First-principles data

- F-43m GaAs(110) on Fd-3m Si(110): r2SCAN+rVV10 (remark: this method missed its lab check) conduction band offset of GaAs with respect to Si 0.26 eV; vs measured: the interface of Si with GaAs: conduction band offset 0.19 eV (in size, (110) face, amorphous Si on GaAs(110), photoemission)
- Cmcm NiB (111)/I4/mcm Mo$_5$Si$_3$ (100): r2SCAN+rVV10 W$_{sep}$ 4.14 J m⁻², d$_{min}$ (film–substrate) 2.15 Å, work function difference (NiB minus Mo$_5$Si$_3$) 1.08 eV